| compound | symmetry | method | remark | result |
|---|---|---|---|---|
| Re2S3Te | Pm | r2SCAN+rVV10 | doubtful: it includes the strain energy of another functional's geometry | ΔHf -0.3 eV/atom |
| BaAu2SiTe3Se | P1 | TASK | - | hole conductivity effective mass (directional harmonic mean) 0.529 m_e |